{"compound": "Cl4MnRb2", "space_group": "#139", "method": "r2SCAN with spin-orbit coupling in second variation", "orbital moment mL of the most magnetic atom calculated with r²SCAN [μB]": 0.001}
{"compound": "F6FeIr", "space_group": "#148", "method": "r2SCAN with spin-orbit coupling in second variation", "orbital moment mL of the most magnetic atom calculated with r²SCAN [μB]": 0.035}
{"compound": "Cl4FeRb", "space_group": "#62", "method": "r2SCAN with spin-orbit coupling in second variation", "orbital moment mL of the most magnetic atom calculated with r²SCAN [μB]": 0.023}
{"compound": "RbCr2SbSe2", "space_group": "P-6m2", "method": "r2SCAN with spin-orbit coupling in second variation", "orbital moment mL of the most magnetic atom calculated with r²SCAN [μB]": 0.002}
{"compound": "Fe2IrNi", "space_group": "#123", "method": "r2SCAN with spin-orbit coupling in second variation", "orbital moment mL of the most magnetic atom calculated with r²SCAN [μB]": 0.071}
{"compound": "double perovskite CrO6OsSr2", "space_group": "#148", "method": "r2SCAN with spin-orbit coupling in second variation", "orbital moment mL of the most magnetic atom calculated with r²SCAN [μB]": -0.023}
{"compound": "Br7Cr3S", "space_group": "#156", "method": "r2SCAN with spin-orbit coupling in second variation", "orbital moment mL of the most magnetic atom calculated with r²SCAN [μB]": 0.007}
{"compound": "TlVCl3", "space_group": "P63/mmc", "method": "r2SCAN with spin-orbit coupling in second variation", "orbital moment mL of the most magnetic atom calculated with r²SCAN [μB]": -0.023}
{"compound": "Fe2MgO6Pd", "space_group": "#146", "method": "r2SCAN with spin-orbit coupling in second variation", "orbital moment mL of the most magnetic atom calculated with r²SCAN [μB]": 0.013}
{"compound": "MnOsSi", "space_group": "#62", "method": "r2SCAN with spin-orbit coupling in second variation", "orbital moment mL of the most magnetic atom calculated with r²SCAN [μB]": 0.049}
{"compound": "RbFeF4", "space_group": "P4/mmm", "method": "r2SCAN with spin-orbit coupling in second variation", "orbital moment mL of the most magnetic atom calculated with r²SCAN [μB]": 0.009}
{"compound": "AlCr3Te8Zn2", "space_group": "#166", "method": "r2SCAN with spin-orbit coupling in second variation", "orbital moment mL of the most magnetic atom calculated with r²SCAN [μB]": 0.016}